Computed values

free pair of neutral nickel and krypton atoms, lowest electronic state found, relative to the separate atoms by scalar-relativistic r2SCAN (remark: not checked against measurements) => interaction energy at a separation of 2 Å 1.046 eV, interaction energy at a separation of 2.2 Å 0.402 eV, interaction energy at a separation of 2.4 Å 0.138 eV, interaction energy at a separation of 2.6 Å 0.042 eV, interaction energy at a separation of 2.8 Å 0.005 eV
rutile germanium(IV) oxide in P4₂/mnm, Si-vacancy pair (Si_Ge–V_O), charge +2, atom: Ge with 5 O at 1.77 to 1.87 Å, 2.1 Å from the defect by PBEsol ΔSCF on r2SCAN geometries (remark: such values missed their lab check) => Ge 2p core-level shift relative to the perfect crystal 0.98 eV
uncovered (110) face of molybdenum, surface Mo atom (bonded to 10 Mo, and to Mo of the adsorbate; 0.1 Å below the adsorbate-free surface's top heavy atom; one of 2 alike) beside the adsorbed product of the step MoCl3* → MoCl2* + Cl* (earlier: MoCl5 dissociates at its bond to Cl, then the fragment gives Cl to the face), coverage 0.89 per nm² by r2SCAN on r2SCAN+rVV10 geometries (remark: the product may have lower forms) => ground-state Bader charge of Mo 0.00 e, Bader charge on core-ionised Mo, counting the hole's positive charge -0.47 e, peak-to-peak variation of the initial-state molybdenum 3d5/2 shift among like atoms 0.25 eV
fluorine-modified amorphous InGaZnO₄ (bare starting surface, 1.7 substitutions/nm², each replacing one O with 2 F), removal of one surface atom as GaF3(g), 1.16 nm² cell by RPBE//r2SCAN+rVV10 (remark: not checked against measurements; an upper bound; one patch of a glass that a learned potential made) => E_rem, lowest value among the sites found, any ligands sourced from the surface 2.84 eV
interstitial H near the interface of amorphous HfO2 on amorphous InGaZnO4, 3.3 Å into the amorphous HfO2 from interface 2, bonded to 1 O at charge +1, bonded to 1 Hf + 1 In at charge -1 by r2SCAN (remark: one site in one model; one charge is only metastable; its depth differs with its charge; the same calculation in HSE06 missed its lab check) => defect level (+1/-1) above EV of a-InGaZnO₄ 2.77 eV
amorphous Al₂O₃ with 7.2 OH/nm², MoCl5 adsorbed on a full inhibitor layer of acetic acid (bound by AcOH + OH* → C2H3O2* + H2O; 5.4 per nm²), 1.11 nm² cell, gas at 10 Pa by transition-state theory on rev-vdW-DF2//r2SCAN+rVV10 (remark: not checked against measurements; one patch of a glass that a learned potential made; the reference layer relaxed to a lower form; the slab has a lower form; with estimated vibrations) => lg θeq for molecular adsorption at 400 °C, with no reactions considered -9.0
titanium(III) nitride (TiN) in Fm3̄m, cleavage along the (210) plane, cut between atomic planes 0.95 Å apart, with Ti and N outermost on both sides by RPBE on rescaled r2SCAN geometries (remark: not checked against measurements; may be of another magnetic state) => Griffith work of fracture after relaxation in a 1×1 in-plane cell (both fracture surfaces together) 3.42 J m⁻², rigid decohesion energy (sum over both surfaces, no relaxation) 4.57 J m⁻², rigid-block cohesive strength estimated at the separation of maximum traction in r2SCAN 34.9 GPa
β-phase Ga₂O₃ (C2/m) at a doping level of 1.6×10²¹ cm⁻³ (Zr substituting for 4.17% of the Ga atoms), periodic array of neutral dopants, site beside 6 O, at the undoped r2SCAN lattice, site symmetry m, no spin-orbit coupling by LAK on r2SCAN geometries (remark: not checked against measurements) => εF − εc for rigid undoped-host bands at matched electron concentration 1.339 eV, rigid-band density of states at the Fermi level of the undoped host at the same electron concentration 2.3e+21 per eV per cm³
alpha-cristobalite SiO₂ (101) surface, single silanol coverage 4.9 /nm², reaction O-Zr(C5H5)(NMe2)2* + H → O-Zr(C5H5)(NMe2)* + HNMe2 (ligand's removal by a hydrogen atom; following O-H* + ZrCp(NMe2)3 → O-Zr(C5H5)(NMe2)2* + HNMe2; the grafted Zr is bonded to one O of the surface), 1.63 nm² cell by r2SCAN+rVV10 (remark: not checked against measurements; the surface has already gained unpaired spins) => activation energy from the adsorbed state 0.15 eV
gas-phase reaction WCl2(NH2)4 → WCl2(NH2)3 + NH2 by ωB97M(2)//PBE0-D3(BJ) (remark: not checked against measurements) => bond dissociation enthalpy at 298 K 204.0 kJ/mol
gas-phase ligand exchange Ir(acac)(CO)2 + AlI3 → IrI(CO)2 + Al(acac)I2, acac: acetylacetonate by PW6B95-D3(BJ) on a saddle from the learned potential OrbMol-v2 (remark: not checked against measurements; DFT didn't confirm this saddle) => Eel(TS) − Eel(separated reactants) for singlet step 2 of 2 -137.3 kJ/mol
polar dissociation of an isolated ZrCl₄(PH₃) molecule to ZrCl₄⁻ and PH₃⁺ by electron impact by B2GP-PLYP-D3(BJ)//ωB97X-D3(BJ) (remark: not checked against measurements) => 0 K thermochemical threshold energy 8.67 eV
Au in Fm-3m, coherent twin boundary on (111), under 2% compressive biaxial strain in the plane by r2SCAN (remark: rough) => dilatation normal to the fault plane 0.01 angstrom
Rh(cyclo[C(CHCH3)CHCHCHCH])(cod) adsorbed on Rh(111), cod: 1,5-cyclooctadiene by rev-vdW-DF2 (remark: this method missed its lab check; some starts fell apart, so it may be short-lived) => formation energy, ΔE_form, using solid Rh, CH₄ gas and H₂ gas as references 12.08 eV
vapor-phase abstraction reaction of BBr₃ with hydrogen atoms producing BBr₂ and HBr by r2SCAN-D4//ωB97X-D3(BJ) => reaction enthalpy ΔHr (298 K) 38.8 kJ/mol
(OH)_S defect in isolated 1L 1T-SnS₂ by dielectric-dependent range-separated hybrid r2SCAN => stable defect charge q (EF = midgap) 1 e, upper limit of the stable charge-state range 1 e, smallest stable q (signed) -1 e
transition state for the protolysis reaction TiCl₄ + (CH₃)₂NNH₂ → Ti(CH₃N(CH₃)NH)Cl₃ + HCl in the gas phase, singlet path by ωB97X-D3(BJ) => interatomic distance R(H-Cl) of the incipient bond 1.52 angstrom, H–Cl Mayer bond order (forming bond) 0.60
dissociation of adsorbed SiH₂(CH₃)₂ into adsorbed SiH(CH₃)₂ and H on Ru(0001) by rev-vdW-DF2 (remark: this method missed its lab check; it probably has a faster way to split; no saddle was found on the path; a reactant or product has no intact minimum) => highest energy on the proposed pathway, relative to the vapor-phase reactant -2.52 eV
dissociative electron ionisation of an isolated GeH(NH₂)₂ molecule giving neutral Ge(NH₂)₂, H⁺ and 2 outgoing electrons by B2GP-PLYP-D3(BJ)//ωB97X-D3(BJ) (remark: not checked against measurements) => 0 K thermochemical threshold energy 14.69 eV
CaZrO₃ perovskite, (110) film at -2% biaxial strain, space group Pnma by r2SCAN+rVV10 (remark: not checked against measurements) => strain energy relative to the unstrained cell 22.1 meV per formula unit, mean biaxial stress (negative if compressive) -3.7 GPa
amorphous Si₂N₂O functionalized with NH₂ at 1.7/nm², OH at 3.4/nm² and NH at 3.4/nm², reaction OH* + aniline → NHPh* + H2O, 1.18 nm² cell, gas at 10 Pa by transition-state theory on ωB97M-V//r2SCAN+rVV10 (remark: r2SCAN+rVV10 missed its lab check on sticking probabilities; its edge-sharing tetrahedra may be unusually reactive; one patch of a glass that a learned potential made; the slab has a lower form; with estimated vibrations) => log k (base 10, k in s⁻¹) for the surface reaction from the adsorbed state at 250 °C -4.3
interstitial O near the a-Al₂O₃/a-InGaZnO₄ interface, 2.3 Å into the amorphous Al2O3 from interface 1, bonded to 1 Al + 1 In + 1 O at charge +1, bonded to 2 Al + 1 In at charge -2 by HSE06 (remark: one site in one model; the defect moves or rebonds away from this site; this method missed its lab check) => Fermi contact coupling of 17O at the atom carrying the most spin, charge state -1 -36.5 MHz
gaseous RhOCl(PF3) by ωB97X-D3(BJ) => electric dipole moment 1.71 D
ZnSe in F-43m, slip by 1/6[11-2] on (111), in the glide set, with 10×10²⁰ free holes per cm³ by PBEsol on r2SCAN geometries (remark: not checked against measurements) => γus (normal relaxation only) 659 mJ/m², γ-surface energy at the full slip vector, atoms relaxed only perpendicular to the slip plane 20.5 mJ/m²